DFT results

Crystal, Space group, Case, Method, Remark, Result
ruthenium indium oxide (RuInO4), -, "film with its surfaces parallel to the (001) planes, ≈8-Å-thick layer, indices in the ordered crystal's lattice basis", DFT-r2SCAN, not the ground state, maximum local spin moment 1.938 Bohr magnetons
tetragonal SrMnSn intermetallic, "P4/nmm, #129", -, DFT-r2SCAN, -, maximum local spin moment 4.343 Bohr magnetons
monoclinic lithium calcium iodide (Li2CaI4), "C2/m, #12", "(110) surface plane, d_slab = 17.3 Å", DFT-r2SCAN, -, E_surf 0.19 J m-2
monoclinic Cd3HgBeSTe4, "Pm, #6", -, DFT-HSE06, -, conduction-band effective mass 0.12 m_0
YSc6GaN8, Pmm2, "neutral Sc vacancy (site 3 of 6), 32-atom cell", DFT-PBEsol, "doubtful: the moment doesn't fit the electron count, so bands are partly filled on this k-mesh", calculated largest gap near EF 0.522 eV; calculated electronic gap between occupied and empty levels 0.000 eV
trigonal titanium tin platinum selenide (TiSn2PtSe8), "P3m1, #156", "neutral tin vacancy (V_Sn) (site 2 of 2), cell size N_atoms = 36", r2SCAN+rVV10, -, average outward relaxation of the first-neighbor shell around the defect -0.086 Å; max. displacement of host atoms 0.298 Å
monoclinic tin platinum selenide (SnPt3Se8), "P2/m, #10", -, HSE06+D3(BJ), -, calculated largest gap near EF 0.399 eV; calculated electronic gap between occupied and empty levels 0.399 eV
LiBa3SrB3N6, R-3m, -, DFT (LDA), -, calculated energy band gap 2.00 eV
orthorhombic RhAsTe, "Pca21, #29", -, HSEsol, -, calculated energy band gap 0.95 eV
tetragonal Ti2TaSn intermetallic, "P4/mmm, #123", "(110) surface plane, d_slab = 9.6 Å", r2SCAN+rVV10, doubtful: it includes the strain energy of another functional's geometry, E_surf 1.98 J m-2
orthorhombic ordered InP0.5As0.25Sb0.25, "Pmm2, #25", "phosphorus-site germanium (Ge_P) (site 3 of 3), substituted fraction x = 1/8", DFT-r2SCAN, -, a-axis lattice constant 4.338 Å; b 17.46 Å; lattice parameter c 6.082 Å; average nearest-neighbor distance at the 4-coordinate dopant site 2.623 Å; volumetric strain based on volume per atom 0.613 %
monoclinic ordered WSe1.25Te0.75, "Cm, #8", -, MACE-MPA-0+D3(BJ) (machine-learned potential), -, Voigt–Reuss–Hill shear modulus 35.77 GPa; aggregate Young's modulus Y (VRH) 90.70 GPa; isotropic Poisson ratio (VRH) 0.268
monoclinic MoVSe2Te2, "Pm, #6", "ultrathin sheet, 2L", DFT-r2SCAN, -, total magnetic moment per atom 0.14 Bohr magnetons per atom
rhombohedral magnesium gallium telluride (MgGa2Te4), "R-3m, #166", "ultrathin sheet, 1 ML", HSE06+D3, -, electron affinity 4.01 eV
SrCo2Ga5, Immm, "(100) surface, 9.9 Å film", DFT-r2SCAN, -, average DOS within approximately ±0.2 eV of the Fermi level 0.658 states/eV per atom
monoclinic MgPd7Sb2As2(100), "C2/m, #12", d_slab = 8.1 Å, DFT-r2SCAN, -, average DOS within approximately ±0.2 eV of the Fermi level 0.364 states/eV per atom
monoclinic ordered PbS0.6Se0.4(110), "C2/m, #12", d_slab = 8.0 Å, DFT-r2SCAN, -, valence band maximum below the vacuum level 4.79 eV
monoclinic barium tungsten oxide (BaWO4), "P21/m, #11", -, DFT-HSE06, -, calculated largest gap near EF 3.834 eV; calculated electronic gap between occupied and empty levels 3.834 eV
orthorhombic TiI2O7, "Cmc21, #36", "oxygen-site nitrogen (N_O) (site 1 of 4), substituted fraction x = 1/28", DFT-r2SCAN, -, M_tot per cell 1 Bohr magnetons; maximum local spin moment 0.664 Bohr magnetons
orthorhombic FeNi2 intermetallic, "Cmcm, #63", "(001) surface plane, d_slab = 7.0 Å", DFT-HSE06, "doubtful: the cells may be in different spin or electronic states, so their differences needn't come from the stated change", total magnetic moment per atom 1.63 Bohr magnetons per atom
tetragonal lanthanum manganese cobalt arsenide (La2MnCo3As4), "P-4m2, #115", -, PBEsol+DMFT, not the ground state, highest long-lived on-site d-electron moment in the paramagnetic (PM) phase 3.436 Bohr magnetons; largest instantaneous d-shell moment m_inst 3.603 Bohr magnetons
rutile RuO2(100), -, d_slab = 6.7 Å, DFT-PBEsol, -, average DOS within approximately ±0.2 eV of the Fermi level 0.686 states/eV per atom
AlB2-type TiB2, P6/mmm, "Cr substituting for Ti, 25% Cr", PBEsol+SOC, -, average DOS within approximately ±0.4 eV of the Fermi level 0.297 states/eV per atom; M_tot per cell 1.113 Bohr magnetons; maximum local spin moment 1.108 Bohr magnetons; largest orbital moment magnitude on any atom 0.003 Bohr magnetons
2H-NbS2, -, "niobium-site indium (In_Nb), substituted fraction x = 1/8", MACE-MPA-0 (machine-learned potential), doubtful: it includes the strain energy of another functional's geometry, energy of substitution 3.48 eV